Simulation summary

hexagonal Mn₃Ge, T/K = 600 by r²SCAN (remark: metallic, and in good metals electrons carry most of the heat; the lattice part leaves out scattering by electrons, so may be too high) -> lattice thermal conductivity κ_L in the a direction 4.8 W/(m·K), κ_L along b 4.8 W/(m·K), c-axis phonon thermal conductivity k_ph 5.0 W/(m·K)
ordered Hg₀.₂Cd₀.₈S (No. 160), T/K = 300 by r2SCAN+rVV10 -> phonon thermal conductivity 1.9 W/(m·K), isotopically pure lattice thermal conductivity 1.9 W/(m·K), lattice thermal conductivity κ_L for 100 nm grains 1.6 W/(m·K), lattice heat diffusivity 1.2 mm²/s, volumetric heat capacity at constant volume 1.53 MJ/(m³ K), anharmonic phonon linewidth as a percentage of phonon frequency (weighted by heat capacity) 3.5
ordered Cd₀.₇₅Zn₀.₂₅Te (No. 215), T/K = 300 by r2SCAN+rVV10 -> phonon thermal conductivity 4.3 W/(m·K), isotopically pure lattice thermal conductivity 4.3 W/(m·K), lattice thermal conductivity κ_L for 100 nm grains 2.3 W/(m·K), lattice heat diffusivity 3.5 mm²/s, volumetric heat capacity at constant volume 1.23 MJ/(m³ K), anharmonic phonon linewidth as a percentage of phonon frequency (weighted by heat capacity) 2.0
V₂Mn₂MgO₈ (No. 38), T/K = 600 by r2SCAN+U -> lattice thermal conductivity κ_L in the a direction 1.8 W/(m·K), κ_L along b 2.0 W/(m·K), c-axis phonon thermal conductivity k_ph 1.8 W/(m·K)
Sc₅La₃O₁₂ (No. 230), T/K = 300 by r²SCAN -> phonon thermal conductivity 3.8 W/(m·K), isotopically pure lattice thermal conductivity 3.8 W/(m·K), lattice thermal conductivity κ_L for 100 nm grains 2.4 W/(m·K), lattice heat diffusivity 1.6 mm²/s, volumetric heat capacity at constant volume 2.32 MJ/(m³ K), anharmonic phonon linewidth as a percentage of phonon frequency (weighted by heat capacity) 2.4
Ga2Al2GeO8 (C2/m), at 600 K by r²SCAN -> phonon thermal conductivity 7.9 W/(m·K), isotopically pure lattice thermal conductivity 7.9 W/(m·K), lattice thermal conductivity κ_L for 100 nm grains 5.8 W/(m·K), lattice heat diffusivity 2.2 mm²/s, volumetric heat capacity at constant volume 3.54 MJ/(m³ K), anharmonic phonon linewidth as a percentage of phonon frequency (weighted by heat capacity) 3.0
SnRhAgS₄ (No. 74), T/K = 600 by r²SCAN -> lattice thermal conductivity κ_L in the a direction 2.3 W/(m·K), κ_L along b 2.2 W/(m·K), c-axis phonon thermal conductivity k_ph 2.0 W/(m·K)
Cu2MgSnSe4 (I-4), at 300 K by r²SCAN -> lattice thermal conductivity κ_L in the a direction 4.5 W/(m·K), κ_L along b 4.5 W/(m·K), c-axis phonon thermal conductivity k_ph 4.7 W/(m·K)
BaSnTe2 (P21/c), at 300 K by r2SCAN+rVV10 -> phonon thermal conductivity 0.95 W/(m·K), isotopically pure lattice thermal conductivity 0.96 W/(m·K), lattice thermal conductivity κ_L for 100 nm grains 0.85 W/(m·K), lattice heat diffusivity 0.87 mm²/s, volumetric heat capacity at constant volume 1.09 MJ/(m³ K), anharmonic phonon linewidth as a percentage of phonon frequency (weighted by heat capacity) 2.2
Pr₂SiO₄Te (No. 57), T/K = 600 by r²SCAN -> phonon thermal conductivity 1.5 W/(m·K), isotopically pure lattice thermal conductivity 1.5 W/(m·K), lattice thermal conductivity κ_L for 100 nm grains 1.3 W/(m·K), lattice heat diffusivity 0.65 mm²/s, volumetric heat capacity at constant volume 2.32 MJ/(m³ K), anharmonic phonon linewidth as a percentage of phonon frequency (weighted by heat capacity) 3.4
K₂GeI₆O₁₈ (No. 148), T/K = 300 by r²SCAN -> lattice thermal conductivity κ_L in the a direction 1.7 W/(m·K), κ_L along b 1.7 W/(m·K), c-axis phonon thermal conductivity k_ph 1.4 W/(m·K)
Ba3Co2RuO9 (Cm), at 600 K by r2SCAN+U -> phonon thermal conductivity 2.3 W/(m·K), isotopically pure lattice thermal conductivity 2.3 W/(m·K), lattice thermal conductivity κ_L for 100 nm grains 2.0 W/(m·K), lattice heat diffusivity 0.78 mm²/s, volumetric heat capacity at constant volume 2.94 MJ/(m³ K), anharmonic phonon linewidth as a percentage of phonon frequency (weighted by heat capacity) 4.4